formula  method  remark  hole barrier [eV]  lab value
a-La$_{0.6}$Zr$_{0.4}$O$_{1.7}$/4H-SiC interface  r2SCAN with hybrid band edges  a learned potential made the glass  2.08  -
amorphous Si0.7P0.3O2.15 on GaN  r2SCAN with hybrid band edges  a learned potential made the glass  1.83  -
a-Al$_2$Ti$_2$O$_7$/4H-SiC interface  r2SCAN with hybrid band edges  a learned potential made the glass  2.45  -
a-BeO/GaN interface  r2SCAN with hybrid band edges  a learned potential made the glass  2.05  -
a-Y$_{0.7}$Al$_{0.3}$O$_{0.91}$N$_{0.39}$/4H-SiC interface  r2SCAN with hybrid band edges  a learned potential made the glass  0.743  -
a-Si$_{0.9}$B$_{0.1}$O$_{1.95}$/GaN interface  r2SCAN with hybrid band edges  a learned potential made the glass  2.81  -
amorphous Ga2O3 on GaN  r2SCAN with hybrid band edges  a learned potential made the glass  1.08  the interface of GaN with Ga2O3: valence band offset = 1.4 eV (GaN's edge is the higher, polycrystalline Ga2O3, by oxidation, XPS Kraut method)
a-Si$_{0.8}$Sc$_{0.2}$O$_{1.63}$N$_{0.18}$/4H-SiC interface  r2SCAN with hybrid band edges  a learned potential made the glass  1.79  -
AlMg on amorphous ZrO2  r2SCAN with HSE06 band edges  a learned potential made the glass; doubtful  4.33  -
amorphous Si0.7La0.3O1.35N0.34 on 4H-SiC  r2SCAN with hybrid band edges  a learned potential made the glass  0.886  -
amorphous Si0.6Al0.4N1.2 on 4H-SiC  r2SCAN with hybrid band edges  a learned potential made the glass  0.339  -
Bi3Ti on amorphous HfO2  r2SCAN with HSE06 band edges  a learned potential made the glass; doubtful  3.83  -
amorphous MgTiO3 on 4H-SiC  r2SCAN with hybrid band edges  a learned potential made the glass  2.60  -
HfTa/a-HfO$_2$ gate stack  r2SCAN with HSE06 band edges  a learned potential made the glass; doubtful  4.27  -
a-Al$_{0.7}$B$_{0.3}$N/GaN interface  r2SCAN with hybrid band edges  a learned potential made the glass  -0.141  -
AlMo/a-HfO$_2$ gate stack  r2SCAN with HSE06 band edges  a learned potential made the glass; doubtful  4.18  -
a-LaScO$_3$/4H-SiC interface  r2SCAN with hybrid band edges  a learned potential made the glass  2.29  -
V$_3$Al/a-Al$_2$O$_3$ gate stack  r2SCAN with HSE06 band edges  a learned potential made the glass; doubtful  4.61  -
Pt$_3$Re/a-Al$_2$O$_3$ gate stack  r2SCAN with HSE06 band edges  a learned potential made the glass; doubtful  3.11  -
a-Si$_{0.6}$Al$_{0.4}$O$_{1.8}$/GaN interface  r2SCAN with hybrid band edges  a learned potential made the glass  1.54  -
Pt$_3$Bi/a-HfSiO$_4$ gate stack  r2SCAN with HSE06 band edges  a learned potential made the glass; doubtful  3.79  -
AlBa on amorphous HfO2  r2SCAN with HSE06 band edges  a learned potential made the glass; doubtful  4.63  -
Au$_3$Ba/a-HfO$_2$ gate stack  r2SCAN with HSE06 band edges  a learned potential made the glass; doubtful  4.35  -
a-AlO$_{1.09}$N$_{0.27}$/GaN interface  r2SCAN with hybrid band edges  a learned potential made the glass  0.592  -
Ir$_3$Pt/a-Al$_2$O$_3$ gate stack  r2SCAN with HSE06 band edges  a learned potential made the glass; doubtful  3.17  -
Ti/a-ZrO$_2$ gate stack  r2SCAN with HSE06 band edges  a learned potential made the glass; doubtful  4.17  -
AuCo/a-HfO$_2$ gate stack  r2SCAN with HSE06 band edges  a learned potential made the glass; doubtful  3.23  -
La$_3$Pt/a-HfO$_2$ gate stack  r2SCAN with HSE06 band edges  a learned potential made the glass; doubtful  4.57  -
monolayer Bi$_2$Se$_3$ on a TaC(100) electrode  r2SCAN+rVV10 with HSE06 band edges  the sheet didn't stay whole; this method failed a lab check: a barrier's change between two contacts, against spectra  1.85  -